{"compound": "single indium atom adsorbed on a suspended GaS monolayer", "method": "r2SCAN+rVV10", "remark": "such values missed their lab check", "transition level above valence band (+1/0) [eV]": 2.20, "transition level below conduction band (+1/0) [eV]": 0.61, "transition level relative to the vacuum level (+1/0) [eV]": -4.29, "transition level above valence band (0/-1) [eV]": 2.44, "transition level below conduction band (0/-1) [eV]": 0.36, "transition level relative to the vacuum level (0/-1) [eV]": -4.05}
{"compound": "Mg3CdTe4", "space_group": "P-43m", "system": "interstitial Si, an ordered alloy", "method": "DD-RSH-CAM", "remark": "a lower state may be missing; the guest may have taken a host atom's site; spin-orbit coupling matters here, and is left out; this method missed its lab check", "transition level above valence band (+4/+2) [eV]": 0.66, "transition level below conduction band (+4/+2) [eV]": 2.69}
{"compound": "wurtzite zinc monoxide", "system": "gallium-on-zinc substitution next to a vacant zinc site, ground-state structure at each charge state q", "method": "HSEsol", "remark": "not checked against measurements", "transition level above valence band (+1/0) [eV]": 0.35, "pressure coefficient of the transition level's height above the valence band (+1/0) [meV/GPa]": -18, "pressure coefficient of the transition level's depth below the conduction band (+1/0) [meV/GPa]": 33}
{"compound": "bixbyite diindium trioxide", "system": "sodium-on-indium substitution, on In bonded to 6 O at 2.18 Å on average, magnetization 1 μB per cell at charge -1 and 0 μB per cell at charge -2", "method": "DFT (r2SCAN)", "remark": "one charge is never the lowest (negative U); this method missed its lab check", "transition level above valence band (-1/-2) [eV]": 0.57, "transition level below conduction band (-1/-2) [eV]": 1.10}
{"compound": "an extra Ni atom in amorphous Ga2O3", "system": "mean over cells' lowest sites", "method": "r2SCAN+rVV10 on r2SCAN geometries", "remark": "not checked against measurements; a learned potential made the glass", "transition level above valence band (+3/+2) [eV]": 0.01}
{"compound": "sapphire (aluminum(III) oxide)", "system": "silver-on-aluminum substitution, total magnetic moment 1 μB for q = +1 and 2 μB for q = 0", "method": "DFT (r2SCAN)", "remark": "this method missed its lab check", "transition level above valence band (+1/0) [eV]": 0.92, "transition level below conduction band (+1/0) [eV]": 6.23}
{"compound": "c-boron monoarsenide", "system": "gold-on-boron substitution", "method": "DD-RSH-CAM", "remark": "spin-orbit coupling matters here, and is left out; less sure for a partly filled d or f shell", "transition level above valence band (+1/0) [eV]": 0.43, "transition level below conduction band (+1/0) [eV]": 1.36, "transition level above valence band (0/-1) [eV]": 0.97, "transition level below conduction band (0/-1) [eV]": 0.82}
{"compound": "nickel adatom on free-standing single-layer 1T-SnSe₂", "method": "r2SCAN+rVV10 with spin–orbit coupling", "remark": "the adatom has sunk in, nearly as a split interstitial; such values missed their lab check", "transition level above valence band (+1/0) [eV]": 0.40, "transition level below conduction band (+1/0) [eV]": 0.68, "transition level relative to the vacuum level (+1/0) [eV]": -5.90}
{"compound": "Al7BN8", "space_group": "Cm", "system": "vanadium (V, which isn't a vacancy) on B's site, an ordered alloy", "method": "r2SCAN with HSE06 band edges", "remark": "less sure for a partly filled d or f shell; the host's gap may be too narrow; this method missed its lab check", "transition level above valence band (+2/+1) [eV]": 1.52, "transition level below conduction band (+2/+1) [eV]": 3.57, "transition level above valence band (+1/0) [eV]": 2.23, "transition level below conduction band (+1/0) [eV]": 2.85, "transition level above valence band (0/-1) [eV]": 4.18, "transition level below conduction band (0/-1) [eV]": 0.90}
{"compound": "cubic ordered In₀.₂₅Al₀.₇₅As", "space_group": "P-43m", "system": "iron-on-indium substitution, ordered alloy", "method": "r2SCAN with HSE06 band edges", "remark": "less sure for a partly filled d or f shell; this method missed its lab check", "transition level above valence band (0/-1) [eV]": 1.11, "transition level below conduction band (0/-1) [eV]": 1.04}
{"compound": "ferroelectric lithium metatantalate", "system": "silver-on-tantalum substitution", "method": "hybrid DFT (HSE06)", "remark": "less sure for a partly filled d or f shell; the carriers may be the host's own; a charge may not be stable; the host's gap is unsure", "transition level above valence band (+4/+3) [eV]": 0.94, "transition level below conduction band (+4/+3) [eV]": 4.49, "transition level above valence band (+3/0) [eV]": 1.24, "transition level below conduction band (+3/0) [eV]": 4.19}
{"compound": "rutile tin(IV) oxide", "space_group": "P4₂/mnm", "system": "bismuth-on-tin substitution, total magnetic moment 0 μB for q = +1 and 1 μB for q = 0", "method": "hybrid DFT (HSE06)", "transition level above valence band (+1/0) [eV]": 2.37, "transition level below conduction band (+1/0) [eV]": 0.49}
{"compound": "ordered Hf₀.₅Zr₀.₅O₂", "space_group": "Pc", "system": "silicon-on-hafnium substitution next to a vacant oxygen site, O position, neighbour shell 2 Hf + 1 Zr averaging 2.11 Å, spin moment 1 μB at q = +1, 0 μB at q = 0, metastable at q = +1", "method": "HISS", "remark": "it has rearranged away from the named sites; one charge is never the lowest (negative U); this method missed its lab check", "transition level above valence band (+1/0) [eV]": 3.42, "transition level below conduction band (+1/0) [eV]": 3.08}
{"compound": "cubic ordered Ga₀.₇₅Al₀.₂₅P", "space_group": "P-43m", "system": "platinum-on-aluminum substitution, ordered alloy", "method": "G₀W₀@r2SCAN + r2SCAN relaxation energies", "remark": "spin-orbit coupling matters here, and is left out; less sure for a partly filled d or f shell; a lower state may be missing; not converged with the cell's size; not checked against measurements", "transition level above valence band (-1/-2) [eV]": 1.80}
{"compound": "4H-SiC", "space_group": "P63mc", "system": "C on Si's site next to interstitial C, in its lowest form at each charge", "method": "DFT (r2SCAN)", "remark": "not checked against measurements", "transition level above valence band (+2/+1) [eV]": 0.72, "pressure coefficient of the transition level's height above the valence band (+2/+1) [meV/GPa]": 1, "pressure coefficient of the transition level's depth below the conduction band (+2/+1) [meV/GPa]": 2}
{"compound": "monoclinic HfO2", "space_group": "P21/c", "system": "Er on Hf's site", "method": "hybrid DFT (HSE06)", "remark": "the host's gap may be too narrow; not checked against measurements; 4f levels left out", "transition level above valence band (+1/-1) [eV]": 0.81, "transition level below conduction band (+1/-1) [eV]": 4.91}
{"compound": "diamond-cubic Ge", "space_group": "Fd-3m", "system": "C on Ge's site next to a vacancy of Ge, in its lowest form at each charge", "method": "DFT (r2SCAN)", "remark": "the spin is unsure", "transition level above valence band (-1/-2) [eV]": 0.30, "pressure coefficient of the transition level's height above the valence band (-1/-2) [meV/GPa]": -2, "pressure coefficient of the transition level's depth below the conduction band (-1/-2) [meV/GPa]": 49}
{"compound": "wurtzite beryllium monoxide", "system": "cadmium-on-beryllium substitution", "method": "r2SCAN with HSE06 band edges + a polaron self-interaction correction", "remark": "the host's gap may be too narrow", "transition level above valence band (+1/0) [eV]": 1.04, "transition level below conduction band (+1/0) [eV]": 8.53}
{"compound": "single oxygen atom adsorbed on a suspended SnO monolayer", "method": "dielectric-dependent range-separated hybrid r2SCAN", "remark": "the adatom has sunk in, nearly as a split interstitial; one charge is never the lowest in HSE06 (negative U); such values missed their lab check", "transition level above valence band (0/-1) [eV]": 3.61, "transition level below conduction band (0/-1) [eV]": 2.01, "transition level relative to the vacuum level (0/-1) [eV]": -3.44}
{"compound": "monoclinic ordered Sc₀.₁₂₅Al₀.₈₇₅N", "space_group": "Cm", "system": "interstitial argon atom, ordered alloy", "method": "r2SCAN with HSE06 band edges", "remark": "the carriers may be the host's own; a lower state may be missing; the guest may have taken a host atom's site; an unsure finite-size correction; the host's gap may be too narrow; not converged with the cell's size", "transition level above valence band (+3/+2) [eV]": 1.27, "transition level below conduction band (+3/+2) [eV]": 4.07}
{"compound": "sinoite (disilicon dinitride oxide)", "system": "antimony-on-silicon substitution, total magnetic moment 1 μB for q = -2 and 0 μB for q = -3, metastable configuration at q = -3", "method": "DD-r2SCAN", "remark": "one charge is never the lowest (negative U); the same atoms are lower as another defect", "transition level above valence band (-2/-3) [eV]": 6.57, "transition level below conduction band (-2/-3) [eV]": 1.48}
{"compound": "macedonite (lead(II) titanate)", "system": "scandium-on-lead substitution", "method": "hybrid DFT (HSE06)", "remark": "less sure for a partly filled d or f shell; the host's gap is unsure; this method missed its lab check", "transition level above valence band (+1/0) [eV]": 2.94, "transition level below conduction band (+1/0) [eV]": 0.17}
{"compound": "wurtzite aluminium nitride", "space_group": "P6₃mc", "system": "arsenic-on-nitrogen substitution, total magnetic moment 1 μB for q = +1 and 0 μB for q = 0", "method": "HISS", "remark": "this method missed its lab check", "transition level above valence band (+1/0) [eV]": 1.61, "transition level below conduction band (+1/0) [eV]": 5.01}
{"compound": "wurtzite gallium mononitride", "space_group": "P6₃mc", "system": "lithium-on-gallium substitution next to an interstitial lithium atom, ground-state structure at each charge state q", "method": "hybrid DFT (HSE06)", "remark": "not checked against measurements", "transition level above valence band (0/-1) [eV]": 0.60, "pressure coefficient of the transition level's height above the valence band (0/-1) [meV/GPa]": -12, "pressure coefficient of the transition level's depth below the conduction band (0/-1) [meV/GPa]": 50}